DFT results

Ba$_{4}$ZrO$_{6}$ (R-3c, no. 167), 600 K by r2SCAN → lattice heat conductivity 1.3 W m-1 K-1, lattice thermal conductivity without isotope scattering 1.3 W m-1 K-1, κ$_{ph}$ with boundary scattering for 100 nm grains 1.2 W m-1 K-1, phonon thermal diffusivity 0.58 mm²/s, isochoric volumetric heat capacity 2.18 MJ/(m³ K), anharmonic phonon line width in % of frequency (heat-capacity-weighted average) 7.5
In5As3Se3 (Pmm2) by r2SCAN+rVV10 (remark: without LO-TO splitting) → ω$_{max}$(Γ) 242 cm⁻¹
ZnMn$_{2}$SnO$_{6}$ (R3, no. 146), 600 K by r2SCAN+U → frequency below which phonons contribute 50% of κ$_{L}$ in 100 nm grains 72 cm⁻¹, frequency below which phonons contribute 90% of κ$_{L}$ in 100 nm grains 191 cm⁻¹
awaruite (FeNi$_{3}$), 300 K by r2SCAN → cubic force at classical thermal amplitudes (% of harmonic) 15, percentage share of four-phonon interactions in the scattering of heat-conducting phonons 14, off-diagonal contribution to lattice thermal conductivity in percent 1